We ran r²SCAN on an O atom (bonded to 1 In and 2 Ga; 2.60 Å from the defect) at an O vacancy holding one H (charge -1; as H on metal; the missing O was bonded to 2 Ga and 1 Zn; nearest metals Zn at 1.6 Å, Ga at 1.7 Å, Ga at 1.9 Å, Ga at 3.2 Å and Ga at 3.2 Å) in amorphous In-Ga-Zn oxide (In:Ga:Zn = 1:4:1) (remark: not checked against measurements; a learned potential made the glass; metals trap two of the electrons, and in HSE06 such forms are almost never as stable as charge +1; without the cell's charged background, about 0.2 eV higher per unit of positive charge; with the core hole its sign may differ) and found that its initial-state O 1s core-level binding energy shift relative to the O average in the defect-free film is -0.61 eV and its initial-state contribution to the O 1s binding energy shift, referenced to the same atom with no defect present is -0.34 eV.
When an O atom (bonded to 3 In and 1 Ga; 3.69 Å from the defect) at interstitial H (charge -1; as H on metal; nearest metals Ga at 1.7 Å, Zn at 2.2 Å, In at 2.2 Å, Zn at 2.8 Å and In at 3.1 Å) in amorphous In-Ga-Zn-O (In:Ga:Zn = 1:1:2) is calculated with r²SCAN (remark: not checked against measurements; a learned potential made the glass; usually not the lowest form at this charge; without the cell's charged background, about 0.2 eV higher per unit of positive charge; with the core hole its sign may differ), the initial-state O 1s core-level binding energy shift relative to the O average in the defect-free film is 0.18 eV and the initial-state contribution to the O 1s binding energy shift, referenced to the same atom with no defect present is -0.01 eV.
We ran r²SCAN on an O atom (bonded to 3 In and 1 Ga; 3.29 Å from the defect) at interstitial H (charge +1; as a hydroxyl; nearest metals Zn at 2.5 Å, Ga at 2.5 Å, Zn at 2.5 Å, In at 2.7 Å and In at 2.7 Å) in amorphous In-Ga-Zn oxide (In:Ga:Zn = 2:1:2) (remark: not checked against measurements; a learned potential made the glass; includes a lasting rearrangement of the glass; without the cell's charged background, about 0.2 eV higher per unit of positive charge; with the core hole its sign may differ) and found that its initial-state O 1s core-level binding energy shift relative to the O average in the defect-free film is -0.01 eV and its initial-state contribution to the O 1s binding energy shift, referenced to the same atom with no defect present is 0.19 eV.
When an O atom (bonded to 2 Ga and 1 Zn; 3.25 Å from the defect) at interstitial H (charge -1; as a hydroxyl; nearest metals Zn at 2.2 Å, Zn at 2.3 Å, Zn at 2.4 Å, Zn at 2.5 Å and Zn at 2.8 Å) in amorphous Ga-Zn oxide (Ga:Zn = 1:1) is calculated with r²SCAN (remark: not checked against measurements; a learned potential made the glass; metals trap two of the electrons; includes a lasting rearrangement of the glass; without the cell's charged background, about 0.2 eV higher per unit of positive charge; with the core hole its sign may differ), the initial-state O 1s core-level binding energy shift relative to the O average in the defect-free film is -0.12 eV and the initial-state contribution to the O 1s binding energy shift, referenced to the same atom with no defect present is 0.07 eV.
We ran r²SCAN on an O atom (bonded to 1 In and 2 Ga; 3.71 Å from the defect) at interstitial H (charge -1; as a hydroxyl; nearest metals Zn at 2.3 Å, Zn at 2.4 Å, In at 2.5 Å, Zn at 2.7 Å and Ga at 2.8 Å) in amorphous In-Ga-Zn-O (In:Ga:Zn = 5:1:3) (remark: not checked against measurements; a learned potential made the glass; the structure isn't a minimum in HSE06; it may ionize in a larger cell; metals trap two of the electrons, and in HSE06 such forms are almost never as stable as charge +1; includes a lasting rearrangement of the glass; without the cell's charged background, about 0.2 eV higher per unit of positive charge; with the core hole its sign may differ) and found that its initial-state O 1s core-level binding energy shift relative to the O average in the defect-free film is -0.28 eV and its initial-state contribution to the O 1s binding energy shift, referenced to the same atom with no defect present is -0.17 eV.
When an O atom (bonded to 3 In and 1 Ga; to 2 In and 2 Ga without the defect; 3.55 Å from the defect) at an O vacancy (charge 0; the missing O was bonded to 3 Ga; nearest metals Ga at 1.6 Å, Ga at 2.0 Å, Ga at 2.1 Å, In at 3.3 Å and Ga at 3.4 Å) in a-In-Ga-O (cation ratio In:Ga = 1:2) is calculated with r²SCAN (remark: not checked against measurements; a learned potential made the glass; includes a lasting rearrangement of the glass; with the core hole its sign may differ), the initial-state O 1s core-level binding energy shift relative to the O average in the defect-free film is -0.09 eV and the initial-state contribution to the O 1s binding energy shift, referenced to the same atom with no defect present is 0.13 eV.
We ran r²SCAN on an O atom (bonded to 3 Ga; 3.40 Å from the defect) at an O vacancy (charge +2; the missing O was bonded to 3 Ga; nearest metals Ga at 1.7 Å, Ga at 2.1 Å, Ga at 2.8 Å, Ga at 3.1 Å and Ga at 3.6 Å) in Ga2O3 in the amorphous phase (remark: not checked against measurements; a learned potential made the glass; includes a lasting rearrangement of the glass; without the cell's charged background, about 0.2 eV higher per unit of positive charge; with the core hole its sign may differ) and found that its initial-state O 1s core-level binding energy shift relative to the O average in the defect-free film is 0.27 eV and its initial-state contribution to the O 1s binding energy shift, referenced to the same atom with no defect present is 0.64 eV.
When an O atom (bonded to 4 Zn; 3.04 Å from the defect) at an O vacancy holding one H (charge +1; as H on metal; the missing O was bonded to 2 In and 2 Zn; nearest metals Zn at 2.0 Å, In at 2.3 Å, In at 2.3 Å, Zn at 3.0 Å and Zn at 3.1 Å) in amorphous In-Ga-Zn oxide (In:Ga:Zn = 2:1:3) is calculated with r²SCAN (remark: not checked against measurements; a learned potential made the glass; without the cell's charged background, about 0.2 eV higher per unit of positive charge; with the core hole its sign may differ), the initial-state O 1s core-level binding energy shift relative to the O average in the defect-free film is 0.43 eV and the initial-state contribution to the O 1s binding energy shift, referenced to the same atom with no defect present is 0.08 eV.